Calculated properties

When W7Nb3 [C2/m] is calculated with r²SCAN, the average nearest-neighbor distance at the 8-coordinate W site is 2.775 Å. When Pt2WSe4STe [Cm] is calculated with r²SCAN, the average nearest-neighbor distance at the 8-coordinate W site is 2.719 Å.